1. Al₃GaN₃P (No. 8), neutral missing Ga atom (next to 4 N), 32-atom simulation cell: r2SCAN+D4 (remark: doubtful: the moment doesn't fit the electron count, so bands are partly filled on this k-mesh) total spin magnetic moment of the cell 2 Bohr magnetons, maximum spin magnetic moment on a single atom 0.507 Bohr magnetons
2. AlGaCaS₄ (No. 63), neutral interstitial S, 56-atom simulation cell: B1WC calculated largest spacing between adjacent energy levels near the Fermi level 2.893 eV, calculated occupied-unoccupied gap 2.893 eV
3. PtCo₂Ir (No. 129), (100) surface plane, film thickness 7.4 Å: PBEsol work function φ 5.3 eV
4. HfTaVSi6 (P2): MS-B86bl near-Fermi-level density of states (DOS, window half-width ≈ 0.4 eV) 0.283 states/eV per atom
5. magnesium orthostannate (No. 55): LDA (remark: doubtful: it includes the strain energy of another functional's geometry) ΔHf -2.6 eV per atom
6. rock salt indium phosphide (No. 225): r2SCAN+D4 near-Fermi-level density of states (DOS, window half-width ≈ 0.4 eV) 0.461 states/eV per atom
7. Pt₄SnS₁₀ (No. 2), Fe atom occupying a Pt lattice site (site 2 of 2), 1 of 8 replaced: rVV10 (remark: doubtful: the moment doesn't fit the electron count, so bands are partly filled on this k-mesh) calculated largest spacing between adjacent energy levels near the Fermi level 0.227 eV, calculated occupied-unoccupied gap 0.000 eV
8. Al₇GaP₇As (No. 8): PBEsol bulk modulus B0 85 GPa
9. Y₄SiGeS₂ (No. 119), P atom occupying a Ge lattice site, 1 of 4 replaced: r2SCAN substitution energy -1.9 eV
10. Ca₃SiO (No. 221), As atom occupying a Si lattice site, 1 of 7 replaced: r2SCAN length of lattice vector a 4.690 Å, ⟨d⟩ from the doped site to its 12 NNs 3.349 Å, relative change in volume per atom -0.386 %
11. HgCu₂SiS₃Te (No. 8), Ge atom occupying a Si lattice site, 1 of 4 replaced: r2SCAN length of lattice vector a 8.036 Å, lattice parameter b 7.981 Å, c lattice constant 6.592 Å, ⟨d⟩ from the doped site to its 3 NNs 2.267 Å, relative change in volume per atom 0.765 %
12. Al₂ZrSc₉ (No. 123): LDA near-Fermi-level density of states (DOS, window half-width ≈ 0.4 eV) 1.339 states/eV per atom
13. AuFeLa₃ (No. 12): r2SCAN length of lattice vector a 16.62 Å, lattice parameter b 4.043 Å, c lattice constant 8.686 Å, crystal density 7.649 g/cc, avg. NN distance rNN 2.911 Å, interaxial angle β in the conventional cell 95.09 degrees
14. PbZrO₄ (No. 109): HSE06 calculated direct band gap 2.432 eV
15. BaSiN₂ (No. 122): PBEsol strong-absorption onset (α = 10 μm⁻¹) 2.839 eV, 589 nm reflectivity 21.67 %, refractive index at 589 nm 2.742, 589 nm extinction coefficient 0.000, refractive index at 193 nm 2.378, 193 nm extinction coefficient 1.542
16. AlGeTe3, neutral Al vacancy in a sheet, 40-atom cell: r2SCAN work function φ 5.5 eV
17. bismuth tantalate (No. 2), Li atom occupying a Bi lattice site (site 2 of 2), 1 of 4 replaced: r2SCAN substitution energy 1.7 eV
18. HgSn₂S₃ (No. 139), neutral antisite S on the Sn sublattice, 30-atom simulation cell: HSE06 near-Fermi-level density of states (DOS, window half-width ≈ 0.4 eV) 0.262 states/eV per atom
19. Ag₃Au (No. 139), neutral missing Ag atom (site 2 of 2), 32-atom host supercell, Au-rich regime: PBEsol ΔEf 0.9 eV
20. PbCd4Te5 (Imm2), (100) surface, 6.9 Å film: HSE12 E_vac − E_CBM 3.4 eV
21. CuNi₂ (No. 141), (001) surface plane, film thickness 5.2 Å: HSE06 (remark: doubtful) net magnetization 0.6 μ_B/atom
22. In₂Ba₃As₃P (No. 8): LDA (remark: doubtful: it includes the strain energy of another functional's geometry) mixing enthalpy with respect to C2/m Ba₃In₂As₄ and C2/m Ba₃In₂P₄ 11.79 meV atom⁻¹
23. AlMoTiC (No. 186), (112̄0) surface plane, film thickness 7.5 Å: HISS near-Fermi-level density of states (DOS, window half-width ≈ 0.2 eV) 0.308 states/eV per atom
24. Ag₂C₂N₂TeS (No. 31): TPSS (remark: doubtful: it includes the strain energy of another functional's geometry) mixing enthalpy with respect to Pnnm AgCNS and Pnnm AgCNTe 12.54 meV atom⁻¹
25. Al₃Rh₈Mg₄Si (No. 221): HSE06 ΔHf -1.1 eV per atom
26. L12 Cu₃Ag, (111) surface plane, film thickness 8.6 Å: PBEsol surface energy σ 1.4 J/m2
27. InTi₂N (No. 194): r2SCAN near-Fermi-level density of states (DOS, window half-width ≈ 0.4 eV) 0.506 states/eV per atom
28. hexagonal FeBaO₃, Ag atom occupying a Fe lattice site (site 1 of 2), 1 of 6 replaced: r2SCAN length of lattice vector a 5.692 Å, c lattice constant 14.01 Å, ⟨d⟩ from the doped site to its 6 NNs 2.247 Å, relative change in volume per atom 4.954 %
29. BSF (No. 11), Br atom occupying a S lattice site, 1 of 16 replaced: rev-vdW-DF2 calculated occupied-unoccupied gap 0.000 eV
30. La6Ge3I5 (P-1), Te substituting for I (site 2 of 3), 1 in 10: r2SCAN+D3(BJ)-ATM near-Fermi-level density of states (DOS, window half-width ≈ 0.4 eV) 0.195 states/eV per atom
31. ferric chloride (No. 1), Mn atom occupying a Fe lattice site (site 1 of 2), 1 of 8 replaced: rVV10 substitution energy -0.5 eV
32. MoTiSi (No. 62), (001) surface plane, film thickness 4.0 Å: r2SCAN surface energy σ 2.6 J/m2